First-principles data

With optB88-vdW//rev-vdW-DF2, we obtain for the dissociation of adsorbed MoO₂I into adsorbed MoO₂ and I on Mo(321) (remark: the same calculation in rev-vdW-DF2 missed its lab check) an activation energy from the adsorbed reactant of 0.13 eV. With RPBE//rev-vdW-DF2, we obtain for the dissociation of adsorbed CHCHCCH into adsorbed CHCCHC and H on Ir(211) an activation energy from the adsorbed reactant of 0.64 eV. With r2SCAN+rVV10//rev-vdW-DF2, we obtain for Mo(OH)* decomposition to MoO* + H* over Mo/N-terminated β-Mo₂N(001) (remark: the same calculation in rev-vdW-DF2 missed its lab check) an activation energy from the adsorbed reactant of 1.14 eV. With r2SCAN+rVV10//rev-vdW-DF2, we obtain for the elementary step SiCl₂OCH(CH₃)₂* + * → CH₃CH(CH₃)O* + SiCl₂* on Si-terminated TiSi₂(111) in the C54 phase (remark: the same calculation in rev-vdW-DF2 missed its lab check) an activation energy from the adsorbed reactant of 0.71 eV. Calculations on CH₂OH* → CH₂* + OH* on Cu(111) with optB88-vdW//rev-vdW-DF2 (remark: the same calculation in rev-vdW-DF2 missed its lab check) yield an activation energy from the adsorbed reactant of 0.96 eV. Calculations on the reaction Ru(cymene)(chd)* → Ru(cyclo[C(CH(CH3)2)CHCHC(CH2)CHCH])(chd)* + H* on Ru(0001) (chd: 1,3-cyclohexadiene, cymene: p-cymene) with rev-vdW-DF2 (remark: this method missed its lab check) yield an activation energy from the adsorbed reactant of 0.35 eV and a transition-state energy relative to the gas-phase reactant of -1.49 eV. Calculations on the reaction Al(CH3CH(CH2)CH3)2(EtCp)* → Al(CH3CH(CH2)CH3)(EtCp)* + CH3CH(CH2)CH3* on Al-terminated RuAl(100) with rev-vdW-DF2 (remark: this method missed its lab check) yield an activation energy from the adsorbed reactant of 0.44 eV and a transition-state energy relative to the gas-phase reactant of -1.55 eV. Calculations on on-surface decomposition Al(CH₃CH(CH₂)CH₃)* → Al* + CH₃CH(CH₂)CH₃* over Al/Co-terminated CoAl(110) with r2SCAN+rVV10//rev-vdW-DF2 (remark: the same calculation in rev-vdW-DF2 missed its lab check; the slab's lower magnetic state isn't used) yield an activation energy from the adsorbed reactant of 1.34 eV. With r2SCAN+rVV10//rev-vdW-DF2, we obtain for H loss from CHNH* to give CNH* and H* on the Si-terminated (101̄1) facet of hexagonal-phase MoSi₂ (remark: the same calculation in rev-vdW-DF2 missed its lab check) an activation energy from the adsorbed reactant of 1.47 eV. Calculations on the reaction Ti(CH3)2Cp2* → Ti(CH3)Cp2* + CH3* on Al-terminated Al3Ti(110) with optB88-vdW//rev-vdW-DF2 (remark: the same calculation in rev-vdW-DF2 missed its lab check; it probably has a faster way to split; an earlier saddle may be higher) yield an activation energy from the adsorbed reactant of 0.22 eV and a transition-state energy relative to the gas-phase reactant of -0.52 eV. With r2SCAN+rVV10//rev-vdW-DF2, we obtain for the CH₃N(CH₃)CH₂CN(CH₃)CH₃* fragmentation step giving CH₃N(CH₃)CCH₂* + N(CH₃)₂* on a NiAl(110) slab with an Al/Ni mixed termination (remark: the same calculation in rev-vdW-DF2 missed its lab check) an activation energy from the adsorbed reactant of 0.75 eV. With r2SCAN+rVV10//rev-vdW-DF2, we obtain for the dissociation of adsorbed WF₄ into adsorbed WF₃ and F on W(110) (remark: the same calculation in rev-vdW-DF2 missed its lab check) an activation energy from the adsorbed reactant of 0.74 eV and a transition-state energy relative to the gas-phase reactant of -4.11 eV. With optB88-vdW//rev-vdW-DF2, we obtain for the reaction Ti(N(CH3)2)3(NH2)(Cp)* → Ti(N(CH3)2)2(NH2)(Cp)* + N(CH3)2* on N/Ti-terminated TiN(100) (remark: the same calculation in rev-vdW-DF2 missed its lab check) an activation energy from the adsorbed reactant of 0.54 eV. Calculations on the reaction Ru(Cp)* → Ru* + (Cp)* on Ru/Si-terminated CsCl-type RuSi(110) with RPBE//rev-vdW-DF2 yield an activation energy from the adsorbed reactant of 2.21 eV. Calculations on the reaction Al(CH3)2(Cp)* → Al(CH3)2* + (Cp)* on Al-terminated θ-CuAl2(001) with r2SCAN+rVV10//rev-vdW-DF2 (remark: the same calculation in rev-vdW-DF2 missed its lab check; DFT didn't follow the whole path) yield an activation energy from the adsorbed reactant of 0.27 eV and a transition-state energy relative to the gas-phase reactant of -0.94 eV. Calculations on the dissociation of adsorbed CH₃NHC into adsorbed CH₂NHC and H on Ni(111) with r2SCAN+rVV10//rev-vdW-DF2 (remark: the same calculation in rev-vdW-DF2 missed its lab check) yield an activation energy from the adsorbed reactant of 1.31 eV. With rev-vdW-DF2, we obtain for the surface reaction RhF_ad → Rh_ad + F_ad on B/Rh(111) (B precoverage 23.8 atoms nm⁻²) (1.01 nm² of surface per periodic cell) (remark: this method missed its lab check on clean surfaces' barriers; the surface itself rearranges; a bond is so stretched that an adsorbate may be little more than its pieces; the layer rearranges into a lower form than its reference; the layer has a lower arrangement that the search missed; the saddle has no imaginary mode on a rigid slab; counts from the reactant's rearranged layer) an activation energy from the adsorbed reactant of 0.18 eV. Calculations on the reaction cyclo[CH(SiH3)CHCHCHCH]* → cyclo[CH(SiH2)CHCHCHCH]* + H* on Si-terminated IrSi(011) (axes b < a < c) with r2SCAN+rVV10//rev-vdW-DF2 (remark: the same calculation in rev-vdW-DF2 missed its lab check; it probably has a faster way to split; DFT didn't follow the whole path) yield an activation energy from the adsorbed reactant of 0.90 eV and a transition-state energy relative to the gas-phase reactant of -1.17 eV. Calculations on the reaction Rh(cyclo[CCHCHCHCH])* → Rh* + cyclo[CCHCHCHCH]* on Si-terminated MnP-type RhSi(011) (axes b < a < c) with RPBE//rev-vdW-DF2 (remark: the saddle has no imaginary mode on a rigid slab) yield an activation energy from the adsorbed reactant of 1.59 eV. Calculations on the Al(CH₂CHCH₂)I* fragmentation step giving AlI* + CH₂CHCH₂* on a RhAl(110) slab with an Al/Rh mixed termination with rev-vdW-DF2 (remark: this method missed its lab check) yield an activation energy from the adsorbed reactant of 0.33 eV. Calculations on the dissociation of adsorbed SiI₂ into adsorbed SiI and I on the Ni/Si-terminated NiSi(111) surface with optB88-vdW//rev-vdW-DF2 (remark: the same calculation in rev-vdW-DF2 missed its lab check; the surface itself rearranges; a bond is so stretched that an adsorbate may be little more than its pieces; the saddle has no imaginary mode on a rigid slab; the barrier may be too low, as DFT didn't follow the whole path) yield an activation energy from the adsorbed reactant of 0.04 eV. Calculations on the dissociation of adsorbed Ta(CH₃)Cl into adsorbed TaCl and CH₃ on the Si-terminated TaSi₂(101̄2) surface with optB88-vdW//rev-vdW-DF2 (remark: the same calculation in rev-vdW-DF2 missed its lab check) yield an activation energy from the adsorbed reactant of 0.48 eV. With optB88-vdW//rev-vdW-DF2, we obtain for the dissociation of adsorbed AlBr₂I into adsorbed AlBrI and Br on the Al/Sc-terminated Al₃Sc(111) surface (remark: the same calculation in rev-vdW-DF2 missed its lab check) an activation energy from the adsorbed reactant of 0.21 eV and a transition-state energy relative to the gas-phase reactant of -2.08 eV. With RPBE//rev-vdW-DF2, we obtain for WOI(ads) → WI(ads) + O(ads) on Si-terminated tetragonal WSi₂(112) (remark: the saddle has no imaginary mode on a rigid slab; the barrier may be too low, as DFT didn't follow the whole path) an activation energy from the adsorbed reactant of 1.19 eV. Calculations on the surface reaction COH* → CO* + H* on the Si-terminated PtSi(011) surface (axes b < a < c) with RPBE//rev-vdW-DF2 (remark: the surface itself rearranges) yield an activation energy from the adsorbed reactant of 0.67 eV. With optB88-vdW//rev-vdW-DF2, we obtain for the dissociation of adsorbed Ta(NH₂)I₂ to adsorbed TaI₂ and NH₂ on N-terminated ε-TaN(101̄1) (remark: the same calculation in rev-vdW-DF2 missed its lab check) an activation energy from the adsorbed reactant of 0.73 eV. Calculations on the elementary step SiCl₃CH₃* → SiCl₂CH₃* + Cl* on the Si-terminated (210) surface of TiSi (cell with b < c < a) with RPBE//rev-vdW-DF2 (remark: the reactant is unbound in this method, so this means little) yield an activation energy from the adsorbed reactant of 0.55 eV.